At the DFT-r2SCAN level, a (100) slab of Ca2 Ga2 Sr1 (No. 139) (7.3 Å film) shows a workfunction of 2.87 eV. According to r2SCAN+D4, F6 Hg2 O1 Zn2 (No. 227) has a calculated maximum gap around the Fermi energy of 1.338 eV and a calculated energy of the lowest unoccupied state relative to the highest occupied state of 1.338 eV. According to DFT-PBEsol, FePt2Ni6 (C2/m) has an average DOS within approximately ±0.2 eV of the Fermi level of 1.186 states/eV per atom, an electron spin polarization in an energy window around EF of -52.04 %, a G_VRH of 95.01 GPa, a modulus of elasticity (Hill average) of 251.3 GPa, a highest spin moment of any atom of 2.864 Bohr magnetons and a polycrystalline Poisson's ratio ν (Hill average) of 0.323. According to DFT-r2SCAN, a neutral Sb vacancy defect in Au2 Sb1 Sr2 (No. 12) (30-atom cell, from the pure elements) has a formation enthalpy of 2.08 eV. According to HSE12s, a (112̄0) slab of C4 Hf1 V3 (No. 166) (7.5 Å film) (remark: doubtful: it includes the strain energy of another functional's geometry) has a γ_surf of 3.06 J/m². According to DFT-HSE06, a neutral H interstitial defect in Rb1 S1 Tl1 (No. 160) (36-atom cell) has a calculated maximum gap around the Fermi energy of 1.691 eV, a calculated energy of the lowest unoccupied state relative to the highest occupied state of 0.328 eV, a net spin magnetisation per cell of 1 Bohr magnetons and a highest spin moment of any atom of 0.120 Bohr magnetons. At the DFT-HSE06 level, a neutral W-on-Nb antisite (site 3 of 3) in a sheet of Nb3WSe8 (36-atom cell, from the pure elements) (remark: doubtful: it includes the strain energy of another functional's geometry) shows a formation enthalpy of 1.10 eV. At the DFT-r2SCAN level, a Si-on-Ge substitution (site 1 of 3) in Al1 Ge4 La2 Ni3 (No. 21) (1 in 12) shows an average DOS within approximately ±0.4 eV of the Fermi level of 0.401 states/eV per atom. According to vdW-DF, a Cu-on-Au substitution in AuF₂ (gold difluoride) (No. 64) (1 in 8) has an average DOS within approximately ±0.4 eV of the Fermi level of 0.525 states/eV per atom, a net spin magnetisation per cell of 0.009 Bohr magnetons and a highest spin moment of any atom of 0.004 Bohr magnetons. At the DFT-PBEsol level, Cu2 Ir1 Mg3 (No. 164) shows an E_form of -0.15 eV/atom. According to DFT-r2SCAN, a S-on-Cl substitution (2-fold site) in As1 Br1 Cd3 Cl2 (No. 6) (1 in 8) has a calculated maximum gap around the Fermi energy of 0.948 eV and a calculated energy of the lowest unoccupied state relative to the highest occupied state of 0.000 eV. At the DFT-PBEsol level, a (100) film of HfWO4 (about 10 Å thick ({110} on the underlying tetragonal axes)) shows a workfunction of 4.81 eV. At the DFT (LDA) level, Pt4 Ru1 W5 (No. 123) (remark: doubtful: it includes the strain energy of another functional's geometry) shows an E_form of -0.17 eV/atom. According to DFT-HSE06, an As-on-Ge substitution in Ge1 Si5 (No. 6) (1 in 8) (remark: doubtful) has a substitution energy of 0.62 eV. According to DFT-HSE06, a (010) slab of Mo4 V1 (No. 12) (4.4 Å film) (remark: doubtful: it includes the strain energy of another functional's geometry) has a γ_surf of 3.15 J/m². At the DFT-r2SCAN level, Ba5SSe4 (Immm) shows a calculated Eg (direct) of 2.470 eV.